Crystal; Space group; System; Method; Remark; Result
V_O–2H complex near the interface of a-Al2O3 on a-SiO2; -; 1.2 Å into the amorphous Al2O3 from interface 1; HISS; "one site in one model; a nearby site is lower; a lower state of another sort isn't counted; includes a wider rearrangement of the stack; a lower structure may be missing; not checked against measurements"; energy of reaction for passivation, atoms referenced to H2 molecules, Fermi energy at midgap of a-Al2O3 (negative = exothermic) -0.56 eV
gaseous [NiCl2]2; -; -; PBE0-D3(BJ); a ground state's spin is unsure; "d_min(Ni-Cl), central atom to ligand 2.081 Å; d_max(Ni-Cl), center to ligand 2.246 Å; IAO partial charge of the central Ni atom 1.14 e; central-atom Ni charge from Bader charge analysis 1.09 e; d(M···M), M = central atom 3.090 Å"
otherwise clean silicon (001)-(2×1) surface; -; reaction I* + H* → HI(g) (recombinative desorption) at neighbouring atoms of two dimers in one row (Si-I and Si-H), 2.36 nm² cell; RPBE//r²SCAN+rVV10; "not checked against measurements; a bare dimer is flat rather than buckled in some state; the reference surface relaxed to a lower form"; reaction energy to the separated products 2.06 eV
hafnium zirconate; No. 7; C_O–V_O pair, polar orthorhombic phase, Hf and Zr in alternate (001) planes, charge +3, spin 1/2, on the O site with 1 Hf and 2 Zr at a mean 2.11 Å and the O site with 2 Hf and 1 Zr at a mean 2.11 Å, about C1 symmetry, nucleus: O with 1 C at 1.40 Å, 1 Hf at 2.17 Å and 2 Zr at 2.21 to 2.28 Å, 1.4 Å from the atom with the most spin; r²SCAN on HSE06 geometries; -; "oxygen-17 quadrupole coupling constant (QCC) -6.41 MHz; spin density integrated over the atom's Voronoi cell 0.094 electrons"
the transition state of the gas-phase reaction MoCl5 + SiF(OH)(OSiH3)2 → Mo(OSiF(OSiH3)2)Cl4 + HCl; -; "doublet path; second reactant: a molecular model of a silanol beside a fluoride; surface modeled: silica"; ωB97X-D3(BJ); -; "Mo···Cl separation in the bond undergoing cleavage 2.61 Å; MBO of the breaking Mo–Cl bond 0.59; H···O separation in the bond undergoing cleavage 1.29 Å; MBO of the breaking H–O bond 0.30; length of the forming Mo–O bond 1.98 Å; Mayer bond order of the incipient Mo···O bond 0.63"
the reaction H2O* → OH* + H* on Rh(111) precovered with 7.9 O per nm²; -; 1.01 nm² cell; rev-vdW-DF2; "this method missed its lab check on clean surfaces' barriers; the barrier may be too high, as the path starts above the reactants' lowest state; the layer rearranges into a higher form than its reference, and a lower one may exist; the search may have missed a lower arrangement of the layer"; "transition-state energy relative to the gas-phase reactant 1.60 eV; ETS(covered) − ETS(clean), both relative to the gas phase 1.19 eV"
gas-phase reaction Zn(C2H5)Br → ZnHBr + C2H4; -; -; transition-state theory on CCSD(T)//PBE0-D3(BJ) with Lindemann falloff; the same calculation in ωB97M-V missed its lab check on main-group rates; log10 of the rate coefficient in s⁻¹ at 300 °C with N2 as bath gas at 100 Pa -6.7
CHCHNH2 adsorbed on Si-terminated NiSi2(111); -; -; rev-vdW-DF2; this method missed its lab check; formation energy referenced to gas-phase CH4, NH3 and H2 2.11 eV
pristine RuAl(110); -; "surface Ru atom (bonded to 6 Al and 4 Ru, and to N of the adsorbate; 0.2 Å above the adsorbate-free surface's top heavy atom; one of 2 alike) beside intact adsorbed Zr(NMe2)4, coverage 1.00 per nm²"; r²SCAN+rVV10; -; "minimum Ru–Al bond length 2.58 Å; length of the longest ruthenium–aluminum bond 2.74 Å; length of the shortest ruthenium–ruthenium bond 2.90 Å; largest bonded Ru–Ru distance 3.14 Å; distance from surface Ru to the bonded N atom of the adsorbate 2.21 Å"
bond-breaking step CHC* → C2* + H* on oxygen-precovered molybdenum (110), 14.3 O nm⁻²; -; 1.12 nm² cell; harmonic transition-state theory on rev-vdW-DF2; "this method missed its lab check on clean surfaces' barriers; the surface itself rearranges; the layer rearranges into a higher form than its reference, and a lower one may exist; the search may have missed a lower arrangement of the layer; no saddle, and the path may rise further"; "log₁₀ of the forward rate constant kf (s⁻¹) at 200 °C -9.2; log₁₀ of the forward rate constant kf (s⁻¹) at 300 °C -5.3; log₁₀ of the forward rate constant kf (s⁻¹) at 400 °C -2.6"
one Pd atom on a perfect, vacancy-free 1T-PtS2 ML sheet (freestanding); -; at the transition state for passing through; r²SCAN+rVV10; -; "distance from the sheet's mid-plane 0.18 Å; QB(Pd) 0.30 e; atomic moment of palladium by Hirshfeld analysis 0.00 Bohr magnetons; net spin moment 0 Bohr magnetons; closest Pd–S distance 2.29 Å; closest Pd–Pt distance 2.38 Å"
encounter complex in the gas-phase protolytic reaction of WOF4 with N2H4 yielding WO(NH2NH)F3 and HF; -; singlet; ωB97M-V//ωB97X-D3(BJ); not checked against measurements; relative enthalpy at 298 K (vs. separated reactants) -110.3 kJ/mol